Simulation summary

## In₃SiCP₂N [Pm]
MACE-MPA-0 (machine-learned potential) results
V/N: 18.2 Å³/atom

## AlB₄N₅ [I-4m2], ε_biax = -1.5% in the (100) plane, all other strains zero
DFT-LDA results
direction-averaged hole mass m_h (harmonic mean): 0.976 m_0

## RuH3 [Pm-3m], on the lattice of FeH3
PBEsol+SOC results
DOS near E_F (about ±0.2 eV): 0.237 states/eV per atom

## chalcopyrite CuGaSe2 [I-42d]
GGA-PBEsol results
a-axis lattice constant: 5.590 Å
c lattice constant: 11.12 Å
density ρ: 5.568 g/cm^3
average nearest-neighbour interatomic distance: 2.402 Å
experiment: a = 5.618, c = 11.01 Å (chalcopyrite, 298 K), density = 5.45 g/cm³ (chalcopyrite)

## YCuO3 [R-3c], +1.6% biaxial strain in the (0001) plane
WC results
V/N: 10.7 Å³/atom

## Pt2Mo-type VNi2 [Immm], +2.4% biaxial strain in the (001) plane
HISS results
calculated band gap: 0.00 eV

## SbNi2GaO6 [R3]
GGA-PBEsol results
isotropic shear modulus μ (Hill approximation): 82.15 GPa
isotropic Young's modulus in the Voigt–Reuss–Hill (VRH) scheme: 216.3 GPa
elastic constant C11: 318.9 GPa
elastic constant C12: 153.3 GPa
elastic constant C13: 140.4 GPa

## NbW4Cr5 [P4/mmm]
WC results
DOS near E_F (about ±0.2 eV): 0.677 states/eV per atom

## Xe [Fm-3m]
rev-vdW-DF2 results
bulk modulus B_0: 3 GPa
experiment: Xe (solid, Fm-3m): bulk modulus = 3.6 GPa (low-temperature solid)

## Nb3VCr2Co2 [Cmmm]
PET-OMat-S (machine-learned potential) results
bulk modulus B_0: 200 GPa

## AlKSe₂ [I4/mcm]
r²SCAN results
V/N: 26.1 Å³/atom

## scheelite-type VYO₄, biaxial ε_∥ = +1.2%, (100) plane
OFR2 results
remark: doubtful
CBM effective mass: 2.99 m_0

## Fe4Al3Ge [P4/mmm]
AM05 results
calculated band gap: 0.00 eV

## Pt₁₂Rh₂Ir [I4/m], at 10 gigapascals
GGA-PBEsol results
V/N: 14.3 Å³/atom

## GaAlPt₂Ca [P4/nmm]
PET-MAD-S 1.6 (machine-learned potential) results
bulk modulus B_0: 100 GPa

## C₂F₃N [P2₁/c], at 1.5 gigapascals
rVV10 results
remark: doubtful
direction-averaged hole mass m_h (harmonic mean): 5.127 m_0

## B2 AlIr [Pm-3m]
DFT-LDA results
remark: doubtful: the average over energy may be far from the value at the Fermi level itself, and can even change the other way
DOS near E_F (about ±0.2 eV): 0.337 states/eV per atom

## Nb₂SrCa₃O₉ [P-3m1]
GGA-PBEsol results
remark: doubtful
direction-averaged hole mass m_h (harmonic mean): 1.844 m_0

## Tl₂ZnTi₅ [I4/mmm]
MN12-L results
DOS near E_F (about ±0.2 eV): 0.980 states/eV per atom

## tetragonal YNbO4 [I41/a], +2% biaxial strain in the (001) plane
GGA-PBEsol results
remark: doubtful
direction-averaged hole mass m_h (harmonic mean): 1.805 m_0

## RhC₆N₆H₃ [P-31m]
PBEsol+DMFT results
calculated band gap: 5.38 eV

## VGe2 [P6222], -1% biaxial strain in the (0001) plane
r²SCAN results
lattice strain Δd/d_0 of the (0001) planes: 0.372 %

## O1-NiO₂ [P-3m1], input structure in space group C2/m
rev-vdW-DF2 results
elastic constant C33: 39.63 GPa
elastic constant C44: 11.06 GPa
energy relative to the P-3m1 phase: 0.01 meV/atom
ν_VRH: 0.245

## SnHgLi₂S₂Se₂ [Fmm2]
DFT-LDA results
S-wave velocity of the polycrystalline material: 1.686 km/s
θ_D from elastic constants: 197.8 K